Calculated properties

## Ho2Re3Si5 [P4/mnc]
r2SCAN results
energy of formation: -0.6 eV per atom

## Bi2CuTaO6 [P2_1/c]
r2SCAN results
volume: 14 Å³ per atom

## Co7Ge3 [C2/m]
r2SCAN results
mean Bader charge (Co): -0.01 e
mean Bader charge (Ge): 0.02 e

## ScCrTaO6 [P4_2nm]
r²SCAN+U results
mean spins with what they induce (Cr): 2 μB

## Ba2BiCoO5 [Cmc2_1]
r²SCAN+U results
electron mass (along a): 43 m_e
electron mass (along c): 48 m_e

## Rb2LiTlTe2 [Ibam]
r²SCAN+rVV10 results
nearest neighbours (Li–Te): 2.94 Å
nearest neighbours (Tl–Te): 3.34 Å
nearest neighbours (Rb–Te): 3.66 Å

## Co3RhAl4 [P4/mmm]
r2SCAN results
shear modulus: 127 GPa
Young's modulus: 311 GPa
Poisson ratio: 0.23
density: 6.79 g/cm³
hydrostatic bulk modulus: 191 GPa
universal anisotropy index: 0.21

## V4CrGa4 [I4/mmm]
r2SCAN results
mean Bader charge (V): 0.44 e
mean Bader charge (Cr): 0.31 e
mean Bader charge (Ga): -0.51 e

## Mg6In2Sn [P42/mnm]
r2SCAN results
states at the Fermi level: 0.43 per eV per atom

## NiFe(PO4)2 [P2_1/m]
r²SCAN+U results
nearest neighbours (P–O): 1.51 Å
nearest neighbours (Ni–O): 1.86 Å
nearest neighbours (Fe–O): 1.93 Å

## ScPtB4 [Pbam]
r2SCAN results
nearest neighbours (B–B): 1.66 Å
nearest neighbours (Pt–B): 2.22 Å
nearest neighbours (Sc–B): 2.55 Å

## NiRhSn4 [P4/mmm]
r2SCAN results
volume: 21 Å³ per atom